Simulation summary

baddeleyite (O$_2$Zr), O vacancy, lowest-energy structure taken separately for each charge / r2SCAN (remark: not checked against measurements) / lowest principal value of the elastic dipole (positive if it expands the crystal) (charge +2, Fermi level at the valence band top) -5.1 eV / middle principal value of the elastic dipole (positive if it expands the crystal) (charge +2, Fermi level at the valence band top) 1.9 eV / highest principal value of the elastic dipole (positive if it expands the crystal) (charge +2, Fermi level at the valence band top) 4.3 eV
tetragonal GeO$_2$, defect pair of a Si atom occupying a Ge lattice site and a Ge vacancy, lowest-energy structure taken separately for each charge / HSE06 (remark: the supercell may bias an open shell's anisotropy; not checked against measurements) / lowest principal value of the elastic dipole (positive if it expands the crystal) (charge -3, Fermi level at the valence band top) -3.5 eV / middle principal value of the elastic dipole (positive if it expands the crystal) (charge -3, Fermi level at the valence band top) 7.2 eV / highest principal value of the elastic dipole (positive if it expands the crystal) (charge -3, Fermi level at the valence band top) 9.5 eV
monoclinic HfO$_2$, interstitial Ir atom, lowest-energy structure taken separately for each charge / DD-r2SCAN (remark: not checked against measurements) / lowest principal value of the elastic dipole (positive if it expands the crystal) (charge -1, Fermi level at the valence band top) 7.9 eV / middle principal value of the elastic dipole (positive if it expands the crystal) (charge -1, Fermi level at the valence band top) 16.9 eV / highest principal value of the elastic dipole (positive if it expands the crystal) (charge -1, Fermi level at the valence band top) 23.3 eV
wurtzite GaN (P63mc), Sb on Ga's site, in its lowest form at each charge / DD-r2SCAN (remark: not checked against measurements) / lowest principal value of the elastic dipole (positive if it expands the crystal) (charge +2, Fermi level at the valence band top) 5.2 eV / middle principal value of the elastic dipole (positive if it expands the crystal) (charge +2, Fermi level at the valence band top) 11.8 eV / highest principal value of the elastic dipole (positive if it expands the crystal) (charge +2, Fermi level at the valence band top) 11.8 eV
BN (F-43m), C on B's site next to a vacancy of B, in its lowest form at each charge / DD-r2SCAN (remark: not checked against measurements) / lowest principal value of the elastic dipole (positive if it expands the crystal) (charge -1, Fermi level at the valence band top) -5.3 eV / middle principal value of the elastic dipole (positive if it expands the crystal) (charge -1, Fermi level at the valence band top) 3.5 eV / highest principal value of the elastic dipole (positive if it expands the crystal) (charge -1, Fermi level at the valence band top) 4.7 eV
ordered Hf$_{0.5}$Zr$_{0.5}$O$_2$ (Pc, no. 7), defect pair of an Al atom occupying a Hf lattice site and a F atom occupying an O lattice site, ordered alloy, ground-state structure in each charge state / HSE06 (remark: not checked against measurements) / lowest principal value of the elastic dipole (positive if it expands the crystal) (charge 0) -6.9 eV / middle principal value of the elastic dipole (positive if it expands the crystal) (charge 0) -3.4 eV / highest principal value of the elastic dipole (positive if it expands the crystal) (charge 0) 2.9 eV
rutile O$_2$Sn, interstitial Na atom, in the most stable geometry along its diffusion pathway / r2SCAN (remark: not checked against measurements) / lowest principal value of the elastic dipole (positive if it expands the crystal) (charge +1, Fermi level at the valence band top) 4.1 eV / middle principal value of the elastic dipole (positive if it expands the crystal) (charge +1, Fermi level at the valence band top) 8.4 eV / highest principal value of the elastic dipole (positive if it expands the crystal) (charge +1, Fermi level at the valence band top) 15.0 eV
rhombohedral perovskite AlLaO$_3$, La vacancy, lowest-energy structure taken separately for each charge / HSE06 (remark: rough, as the host's stress is far from linear; not checked against measurements) / lowest principal value of the elastic dipole (positive if it expands the crystal) (charge -3, Fermi level at the valence band top) -1.7 eV / middle principal value of the elastic dipole (positive if it expands the crystal) (charge -3, Fermi level at the valence band top) -1.7 eV / highest principal value of the elastic dipole (positive if it expands the crystal) (charge -3, Fermi level at the valence band top) 4.1 eV